Simulation summary

| crystal | symmetry | system | method | remark | result |
|---|---|---|---|---|---|
| VN | P-6m2 | vacancy-mediated migration of Zn, on N's site, paired with a vacancy of N | optB86b-vdW on r2SCAN geometries | not checked against measurements; an upper bound; a structure wasn't relaxed in its final electronic state; activation energies built on it missed their lab check | migration energy in the (001) plane 2.76 eV; upper-bound activation energy for migration in three dimensions 4.14 eV; E_saddle,max (solute hops) − E_min (solute–vacancy pair) 0.37 eV |
| MoSi2 | I4/mmm | vacancy-mediated migration of Ga, on Si's site, paired with a vacancy of Si | optB86b-vdW on r2SCAN geometries | not checked against measurements; activation energies built on it missed their lab check | migration energy in the (001) plane 0.56 eV; upper-bound activation energy for migration in three dimensions 1.19 eV; E_saddle,max (solute hops) − E_min (solute–vacancy pair) 0.31 eV |
| ZrC | Fm-3m | interstitial Pd diffusion | optB86b-vdW on r2SCAN geometries | not checked against measurements | 3D migration barrier 2.10 eV; highest saddle-point energy along the Pd diffusion path relative to bulk Pd 8.02 eV; true interstitial energy above the ground-state configuration on a host lattice site 1.60 eV; migration barrier for purely interstitial diffusion, without occupying a host lattice site 0.51 eV |
| IrSi | Pnma | Co migration by the vacancy mechanism, on Ir's site, paired with a vacancy of Ir, axes b < a < c | RPBE on r2SCAN geometries | not checked against measurements; activation energies built on it missed their lab check | energy barrier for migration parallel to [010] 2.53 eV; upper bound on the migration barrier within the (100) plane 2.71 eV; upper-bound activation energy for migration in three dimensions 2.82 eV; E_saddle,max (solute hops) − E_min (solute–vacancy pair) 2.43 eV |
| IrO2 | P42/mnm | Ge migration by the interstitial mechanism | optB86b-vdW on r2SCAN geometries | not checked against measurements | energy barrier for migration parallel to [001] 1.16 eV; upper-bound activation energy for migration in three dimensions 1.88 eV; highest saddle-point energy along the Ge diffusion path relative to bulk Ge 4.48 eV |
| diffusion of the pair of substitutional Cl and a vacancy on Si sites along the (110) twin boundary in MnP-type NiSi | - | - | RPBE | not checked against measurements; a path might leave an antisite behind | barrier height for diffusive migration along [001] 1.84 eV; barrier height for diffusive migration along [1-10] 1.84 eV; lowest-direction migration energy relative to bulk 0.57 eV; migration barrier in the easiest direction minus the bulk's, plus the segregation energy -0.57 eV |
| Mo3Si | Pm-3n | vacancy-mediated migration of Y, on Mo's site, paired with a vacancy of Mo | RPBE on r2SCAN geometries | not checked against measurements; activation energies built on it missed their lab check | energy barrier for migration parallel to [010] 4.22 eV; upper-bound activation energy for migration in three dimensions 4.30 eV; E_saddle,max (solute hops) − E_min (solute–vacancy pair) 4.22 eV |
| cubic TaC | - | vacancy-mediated Au diffusion on the Ta sublattice, path: the lowest for long-range travel | GGA-PBEsol | not checked against measurements | migration barrier 4.03 eV |
| NbC | Fm-3m | Si migration by the interstitial mechanism | PBEsol on r2SCAN geometries | not checked against measurements; the ideal crystal is unstable in this method | 3D migration barrier 3.00 eV; highest saddle-point energy along the Si diffusion path relative to bulk Si 9.06 eV |
| TaTiN2 | I4_1/amd | vacancy-mediated Si diffusion on the N sublattice, an ordered alloy | RPBE on r2SCAN geometries | not checked against measurements; activation energies built on it missed their lab check | migration energy in the (001) plane 2.45 eV; upper-bound activation energy for migration in three dimensions 2.50 eV; E_saddle,max (solute hops) − E_min (solute–vacancy pair) 2.45 eV |
| Ti2CN | I4_1/amd | vacancy-mediated Li diffusion on the Ti sublattice, an ordered alloy | optB86b-vdW on r2SCAN geometries | not checked against measurements; activation energies built on it missed their lab check | 3D migration barrier 3.77 eV; E_saddle,max (solute hops) − E_min (solute–vacancy pair) 1.80 eV |
| MoP | P-6m2 | vacancy-mediated migration of Rh, on P's site, paired with a vacancy of P | r²SCAN | not checked against measurements; an upper bound; activation energies built on it missed their lab check | migration energy in the (001) plane 1.95 eV; upper-bound activation energy for migration in three dimensions 3.28 eV; E_saddle,max (solute hops) − E_min (solute–vacancy pair) 1.18 eV |
| Pd2Si | P-62m | V_Pd migration, self-diffusion | PBEsol on r2SCAN geometries | not checked against measurements; activation energies built on it missed their lab check | 3D migration barrier 1.14 eV |
| TaN | P-62m | interstitial Ti diffusion | PBEsol on r2SCAN geometries | not checked against measurements | energy barrier for migration parallel to [001] 1.12 eV; 3D migration barrier 1.23 eV |
| AlNi | Pm-3m | vacancy-mediated migration of Cr, on Al's site, paired with a vacancy of Al | optB86b-vdW on r2SCAN geometries | not checked against measurements; activation energies built on it missed their lab check | 3D migration barrier 2.18 eV; E_saddle,max (solute hops) − E_min (solute–vacancy pair) 2.18 eV |
| TaB2 | P6/mmm | interstitial Ni diffusion | optB86b-vdW on r2SCAN geometries | not checked against measurements; a lower path may be missing | migration energy in the (001) plane 3.00 eV; 3D migration barrier 3.08 eV; highest saddle-point energy along the Ni diffusion path relative to bulk Ni 7.12 eV; migration barrier for purely interstitial diffusion, without occupying a host lattice site 0.28 eV |
| Ag | Fm-3m | Hf migration by the vacancy mechanism, on Ag's site, paired with a vacancy of Ag | PBEsol on r2SCAN geometries | not checked against measurements | 3D migration barrier 1.00 eV; E_saddle,max (solute hops) − E_min (solute–vacancy pair) 1.00 eV; binding energy of the solute–vacancy pair (positive values mean binding) -0.06 eV |
| cubic Sc2O3 | - | interstitial Cl diffusion, path: the lowest for long-range travel, charge +1 | GGA-PBEsol | not checked against measurements | migration barrier 1.61 eV |
| ZrSi2 | Cmcm | In migration by the interstitial mechanism, axes c < a < b | RPBE on r2SCAN geometries | not checked against measurements | migration energy in the (010) plane 1.65 eV; 3D migration barrier 2.10 eV; highest saddle-point energy along the In diffusion path relative to bulk In 5.55 eV |
| diffusion of the pair of substitutional W and a vacancy on Rh sites along the Σ3 (112)[1-10] symmetric tilt grain boundary in CsCl-type RhAl | - | - | r²SCAN | not checked against measurements | barrier height for diffusive migration along [1-10] 3.74 eV |
| Ni2Si | Pnma | vacancy-mediated migration of Sc, on Ni's site, paired with a vacancy of Ni, axes b < a < c | PBEsol on r2SCAN geometries | not checked against measurements; activation energies built on it missed their lab check | energy barrier for migration parallel to [100] 1.94 eV; upper bound on the migration barrier within the (001) plane 1.96 eV; upper-bound activation energy for migration in three dimensions 2.14 eV; E_saddle,max (solute hops) − E_min (solute–vacancy pair) 1.85 eV |
| MoN | Pnma | vacancy-mediated migration of Zn, on Mo's site, paired with a vacancy of Mo, axes b < c < a | RPBE on r2SCAN geometries | not checked against measurements; the perfect host can distort, which makes this less sure; a structure wasn't relaxed in its final electronic state; activation energies built on it missed their lab check | energy barrier for migration parallel to [010] 3.00 eV; upper bound on the migration barrier within the (100) plane 3.06 eV; upper-bound activation energy for migration in three dimensions 3.40 eV; E_saddle,max (solute hops) − E_min (solute–vacancy pair) 0.17 eV |
| Ti2N | P4_2/mnm | interstitial Nb diffusion | r²SCAN | not checked against measurements | energy barrier for migration parallel to [1-10] 1.09 eV; 3D migration barrier 1.32 eV; highest saddle-point energy along the Nb diffusion path relative to bulk Nb 6.76 eV; true interstitial energy above the ground-state configuration on a host lattice site 0.55 eV; migration barrier for purely interstitial diffusion, without occupying a host lattice site 0.77 eV |
| zinc-blende ZnS | F-43m | Cd migration by the vacancy mechanism, path: the lowest for long-range travel, on Zn's site, paired with a vacancy of Zn, charge -2 | HSE | not checked against measurements | migration barrier 1.39 eV |
| TiN | Fm-3m | vacancy-mediated migration of Sc, on Ti's site, paired with a vacancy of Ti | optB86b-vdW on r2SCAN geometries | not checked against measurements; activation energies built on it missed their lab check | 3D migration barrier 3.88 eV; E_saddle,max (solute hops) − E_min (solute–vacancy pair) 3.88 eV |
| AlIr | Pm-3m | vacancy-mediated migration of Si, on Ir's site, paired with a vacancy of Ir | RPBE on r2SCAN geometries | not checked against measurements; an upper bound; activation energies built on it missed their lab check | 3D migration barrier 3.45 eV; E_saddle,max (solute hops) − E_min (solute–vacancy pair) 0.77 eV |
| diffusion of the pair of substitutional P and a vacancy on Si sites along the (113) twin boundary in C54 TiSi2 | - | with a the shortest axis and c the longest | GGA-PBEsol | not checked against measurements | barrier height for diffusive migration along [1-10] 1.39 eV; lowest-direction migration energy relative to bulk 0.72 eV; migration barrier in the easiest direction minus the bulk's, plus the segregation energy -1.21 eV |
| ZrSiO4 | I41/amd | W migration by the interstitial mechanism, path: the lowest for long-range travel along one line, charge +2 | GGA-PBEsol | a change of spin could lower the barrier; not checked against measurements | migration barrier 1.06 eV; pressure derivative of the migration barrier, dE_m/dP 2.9 Å^3 |
| diffusion of the pair of substitutional C and a vacancy on Si sites in bulk fluorite NiSi2 | - | - | RPBE | not checked against measurements; the defect's lowest form includes an antisite, and might come apart | migration energy 1.33 eV |
| hexagonal GeO2 | - | interstitial Al diffusion, path: the lowest for long-range travel along one line, charge +3 | HSE | not checked against measurements | migration barrier 0.46 eV |
| diffusion of the interstitial H along the coincidence interface of C54 TiSi2(001) with Ru(0001) | - | matched at 1:3 surface cells, rotated by 29.9°, Ru strained by 2% and 1.4%, with a the shortest axis and c the longest | r²SCAN | this method missed its lab check; an idealized interface; the defect probably lies lower away from the interface | barrier height for diffusive migration along [110] 0.40 eV; migration barrier in the plane, perpendicular to [110] 0.40 eV; lowest-direction migration energy relative to bulk 0.01 eV; migration barrier in the easiest direction minus the bulk's, plus the segregation energy -0.10 eV |
| Ta5N6 | P6_3/mcm | interstitial Ti diffusion | optB86b-vdW on r2SCAN geometries | not checked against measurements; a lower path may be missing; may be a little too low, as the path may rely on the cell's periodic images | migration energy in the (001) plane 4.41 eV; upper-bound activation energy for migration in three dimensions 7.81 eV; highest saddle-point energy along the Ti diffusion path relative to bulk Ti 3.78 eV |